Calculated properties

## C₂SiTi (P3m1, #156), N incorporated on the C sublattice (site 6 of 6), 1 in 18
MACE-MPA-0 (machine-learned potential) results
energy of substitution: -3.30 eV

## CrO₃ (Ama2, #40), F incorporated on the O sublattice (site 3 of 3), 1 in 24
r2SCAN+rVV10 results
remark: doubtful
energy of substitution: -0.25 eV

## GeSc₂Te₄ (I4̄m2, #119), In incorporated on the Ge sublattice, 1 in 5
SevenNet-0 (machine-learned potential) results
energy of substitution: -0.46 eV

## Ga₃N₄Y (P4̄3m, #215), Zn incorporated on the Y sublattice, 1 in 4
PET-OMat-S (machine-learned potential) results
energy of substitution: 2.88 eV

## Ge₅Si₆Sn (P3m1, #156), P incorporated on the Si sublattice (site 4 of 6), 1 in 18
PBE results
remark: doubtful: it includes the strain energy of another functional's geometry
energy of substitution: -0.11 eV

## InRu (Pm3̄m, #221), Hf incorporated on the In sublattice, 1 in 16
PBEsol results
energy of substitution: -2.35 eV

## GeSSb₂Te₃ (R3m, #160), Cd incorporated on the Sb sublattice (next to 6 Te), 1 in 8
LDA results
remark: doubtful: it includes the strain energy of another functional's geometry
energy of substitution: -0.24 eV

## MgO₂Zn (Pm, #6), Sb incorporated on the Mg sublattice (site 3 of 3), 1 in 6
PBE results
remark: doubtful: it includes the strain energy of another functional's geometry
energy of substitution: 5.41 eV

## rammelsbergite (As₂Ni), Co incorporated on the Ni sublattice, 1 in 8
PBEsol results
energy of substitution: -0.22 eV

## wurtzite GaN (P63mc), Sb substituting for Ga, under +0.75% of biaxial strain in the (0001) plane, 1 in 18
PBE results
energy of substitution: 4.19 eV

## LiNaNb₂O₆ (R3, #146), Hg incorporated on the Li sublattice, 1 in 4
MACE-MPA-0 (machine-learned potential) results
energy of substitution: 3.86 eV

## cuprite Cu₂O, N incorporated on the O sublattice, 1 in 8
PBEsol+D3(BJ) results
remark: doubtful: it includes the strain energy of another functional's geometry
energy of substitution: 2.18 eV